{"formula": "the gas-phase abstraction CoH(PF3)4 + Cl → Co(PF3)4 + HCl", "xc": "ωB97X-D3(BJ)", "first product's Hirshfeld charge on cobalt [e]": -0.24, "length of the newly formed Cl–H bond in the second product [Å]": 1.28, "Mayer bond order (MBO) of the newly formed Cl–H bond in the second product": 0.99, "net charge on Cl in the second product from Hirshfeld population analysis [e]": -0.13}
{"formula": "gas-phase abstraction by O from Co(acetylacetonate)2, giving Co(CH3C(O)CHC(CH2)O)(acetylacetonate) + OH", "case": "acac: acetylacetonate", "xc": "ωB97X-D3(BJ)", "first product's Hirshfeld charge on cobalt [e]": 0.42, "length of the newly formed O–H bond in the second product [Å]": 0.98, "Mayer bond order (MBO) of the newly formed O–H bond in the second product": 0.99, "net charge on O in the second product from Hirshfeld population analysis [e]": -0.17}